Computed values

| formula | space group | system | method | remark | result |
|---|---|---|---|---|---|
| tetragonal MgLaPd₂Ga | I-4m2, No. 119 | Si_{Ga}, site fraction 1/5 | GGA-PBEsol | - | electronic density of states near the Fermi level (within about 0.4 eV) 0.599 states/eV per atom |
| rhombohedral In₃Se₄ | R-3m, No. 166 | Hf_{In} (6-fold site), site fraction 1/12 | r²SCAN | - | electronic density of states near the Fermi level (within about 0.4 eV) 0.321 states/eV per atom |
| trigonal Ba₃Ti₂MoO₉ | P-3m1, No. 164 | - | GGA-PBEsol | - | electronic density of states near the Fermi level (within about 0.4 eV) 0.270 states/eV per atom |
| tetragonal TbFe₂Si₂ | I4/mmm, No. 139 | Nᵢ⁰, supercell size: 25 atoms | GGA-PBEsol | not the ground state | electronic density of states near the Fermi level (within about 0.4 eV) 1.652 states/eV per atom; spin polarization P close to the Fermi level -57.50 %; net spin magnetization integrated over the cell 30.75 μB; maximum site-projected spin moment 5.959 μB |